{"formula": "ordered W0.5Mo0.5O3", "sg": "Pc", "xc": "r²SCAN", "magnetic moment [μB per atom]": 0.0}
{"formula": "V4CP3", "sg": "P6_3/mmc", "xc": "r²SCAN", "magnetic moment [μB per atom]": 0.0}
{"formula": "Al3AsP2", "sg": "I-4m2", "xc": "HSE06", "magnetic moment [μB per atom]": 0.0}
{"formula": "Al3Li", "sg": "I4/mmm", "xc": "r²SCAN", "magnetic moment [μB per atom]": 0.0}
{"formula": "In7AuBa6O16", "sg": "I-42d", "xc": "r²SCAN", "magnetic moment [μB per atom]": 0.0}
{"formula": "ScTl3Si2Te6", "sg": "P-31c", "xc": "r2SCAN+rVV10", "magnetic moment [μB per atom]": 0.0}
{"formula": "ZnAl3SiN5", "sg": "P1", "xc": "r²SCAN", "magnetic moment [μB per atom]": 0.0}
{"formula": "Li3PtGe2", "sg": "I41/amd", "xc": "PBEsol", "magnetic moment [μB per atom]": 0.0}
{"formula": "BiFePa", "sg": "F-43m", "xc": "r²SCAN", "magnetic moment [μB per atom]": 0.0}
{"formula": "NiSmB4", "sg": "Pbam", "xc": "r²SCAN", "remark": "4f moments left out", "magnetic moment [μB per atom]": 0.0}
{"formula": "alpha-magnesium antimonide", "xc": "r²SCAN", "magnetic moment [μB per atom]": 0.0}
{"formula": "Ac4As3", "sg": "Pm-3m", "xc": "r2SCAN+rVV10", "magnetic moment [μB per atom]": 0.0}
{"formula": "Na3Co4As4", "sg": "I-43m", "xc": "r²SCAN", "magnetic moment [μB per atom]": 0.0}
{"formula": "LaSr3Ge4O12", "sg": "Im-3m", "xc": "r2SCAN+rVV10", "magnetic moment [μB per atom]": 0.0}
{"formula": "PdLiH2", "sg": "I4_1/amd", "xc": "r²SCAN", "magnetic moment [μB per atom]": 0.0}
{"formula": "Sc3O4", "sg": "Pm-3m", "xc": "PBEsol", "magnetic moment [μB per atom]": 0.0}